First-principles data

| crystal | symmetry | case | method | remark | energy of formation [eV per atom] |
|---|---|---|---|---|---|
| Sc2CN | P4/mmm | - | r²SCAN | - | -1.22 |
| NiTe2Zn | P-3m1 | - | GGA-PBEsol | - | -0.12 |
| HgO8Se2Zn | Pm | - | SevenNet-l3i5 (machine-learned potential) | - | -0.67 |
| Sn3Se2S4 | P-1 | sheet, 1 layer | r2SCAN+D3(BJ)-ATM | doubtful: it includes the strain energy of another functional's geometry | -0.48 |